{"compound": "orthorhombic ordered Mg0.6Zn0.4O", "space_group": "Immm, orthorhombic", "system": "(0 1 0) surface plane, t_film = 4.2 Å", "method": "PBEsol", "average distance from each atom to its closest neighbor [angstrom]": 2.106, "film thickness (nucleus to nucleus) [angstrom]": 2.245, "shortest interatomic distance [angstrom]": 2.095}
{"compound": "tetragonal TiGeSb", "space_group": "P4/nmm, tetragonal", "system": "(1 0 0) surface plane, t_film = 7.4 Å", "method": "PBEsol", "average distance from each atom to its closest neighbor [angstrom]": 2.676, "film thickness (nucleus to nucleus) [angstrom]": 5.593, "shortest interatomic distance [angstrom]": 2.576}
{"compound": "hexagonal chromium phosphide (CrP)", "space_group": "P63/mmc, hexagonal", "system": "(11-20) surface plane, t_film = 4.5 Å", "method": "LDA", "remark": "doubtful", "average distance from each atom to its closest neighbor [angstrom]": 2.195, "film thickness (nucleus to nucleus) [angstrom]": 3.138, "shortest interatomic distance [angstrom]": 2.170}
{"compound": "tetragonal sodium copper selenide (NaCuSe)", "space_group": "P4/nmm, tetragonal", "system": "(1 0 0) surface plane, t_film = 8.1 Å", "method": "PBEsol", "average distance from each atom to its closest neighbor [angstrom]": 2.529, "film thickness (nucleus to nucleus) [angstrom]": 6.152, "shortest interatomic distance [angstrom]": 2.368}
{"compound": "1T-ferrous chloride", "space_group": "P-3m1, trigonal", "system": "nanosheet, 4L", "method": "rev-vdW-DF2", "average distance from each atom to its closest neighbor [angstrom]": 2.450, "thickness between the outermost atoms [angstrom]": 20.43, "average layer-to-layer distance [angstrom]": 5.868}
{"compound": "cristobalite-type aluminum phosphate", "space_group": "I-4, tetragonal", "system": "(1 0 0) surface plane, t_film = 7.6 Å", "method": "PBE", "average distance from each atom to its closest neighbor [angstrom]": 1.590, "film thickness (nucleus to nucleus) [angstrom]": 6.887, "shortest interatomic distance [angstrom]": 1.465}
{"compound": "rhombohedral Pb3Cd2S3Te2", "space_group": "R3m, rhombohedral", "system": "(11-20) surface plane, t_film = 6.3 Å", "method": "PBEsol", "average distance from each atom to its closest neighbor [angstrom]": 2.689, "film thickness (nucleus to nucleus) [angstrom]": 4.580, "shortest interatomic distance [angstrom]": 2.419}
{"compound": "IrNiSi2", "space_group": "Pmn21", "system": "(100) surface, 7.0 Å film", "method": "PBE", "average distance from each atom to its closest neighbor [angstrom]": 2.309, "film thickness (nucleus to nucleus) [angstrom]": 5.115, "shortest interatomic distance [angstrom]": 2.246}
{"compound": "hexagonal platinum vanadium silicide (PtVSi)", "space_group": "P63/mmc, hexagonal", "system": "(10-10) surface plane, t_film = 3.6 Å", "method": "PBEsol", "average distance from each atom to its closest neighbor [angstrom]": 2.461, "film thickness (nucleus to nucleus) [angstrom]": 2.406, "shortest interatomic distance [angstrom]": 2.365}
{"compound": "orthorhombic HfReS2Te2", "space_group": "Imm2, orthorhombic", "system": "(1 1 0) surface plane, t_film = 5.3 Å", "method": "PBE", "average distance from each atom to its closest neighbor [angstrom]": 2.500, "film thickness (nucleus to nucleus) [angstrom]": 4.313, "shortest interatomic distance [angstrom]": 2.338}
{"compound": "α-cristobalite silica", "space_group": "P41212, tetragonal", "system": "(0 0 1) surface plane, t_film = 8.9 Å", "method": "r2SCAN", "average distance from each atom to its closest neighbor [angstrom]": 1.583, "film thickness (nucleus to nucleus) [angstrom]": 7.714, "shortest interatomic distance [angstrom]": 1.513}
{"compound": "tetragonal lithium metaborate (LiBO2)", "space_group": "I-42d, tetragonal", "system": "(1 1 0) surface plane, t_film = 4.5 Å", "method": "PBE", "average distance from each atom to its closest neighbor [angstrom]": 1.523, "film thickness (nucleus to nucleus) [angstrom]": 3.454, "shortest interatomic distance [angstrom]": 1.325}
{"compound": "face-centered cubic barium", "system": "(1 1 1) surface plane, t_film = 10.7 Å", "method": "r2SCAN", "average distance from each atom to its closest neighbor [angstrom]": 4.472, "film thickness (nucleus to nucleus) [angstrom]": 7.228, "shortest interatomic distance [angstrom]": 4.472}
{"compound": "wurtzite zinc selenide", "system": "(11-20) surface plane, t_film = 4.0 Å", "method": "PBE", "average distance from each atom to its closest neighbor [angstrom]": 2.399, "film thickness (nucleus to nucleus) [angstrom]": 2.357, "shortest interatomic distance [angstrom]": 2.399}
{"compound": "tetragonal yttrium scandium nitride (YScN2)", "space_group": "P4/mmm, tetragonal", "system": "(1 1 0) surface plane, t_film = 11.8 Å", "method": "PBE", "average distance from each atom to its closest neighbor [angstrom]": 2.282, "film thickness (nucleus to nucleus) [angstrom]": 9.544, "shortest interatomic distance [angstrom]": 2.164}
{"compound": "trigonal Pt2CuAl6 intermetallic", "space_group": "P-3m1, trigonal", "system": "(10-10) surface plane, t_film = 10.8 Å", "method": "PBE", "average distance from each atom to its closest neighbor [angstrom]": 2.498, "film thickness (nucleus to nucleus) [angstrom]": 9.472, "shortest interatomic distance [angstrom]": 2.430}